{"formula": "orthorhombic Nb2NiB3 (niobium nickel boride)", "sg": "Fmmm", "xc": "r2SCAN", "bare Drude plasma energy [eV]": 3.11, "minimum unscreened ħω_p over polarizations [eV]": 2.88, "lowest plasmon energy [eV]": 20.77, "solar absorptance αs (opaque) [%]": 46, "visible light transmittance of a 10 nm film [%]": 22, "spectral width of the hyperbolic regime [eV]": 0.00}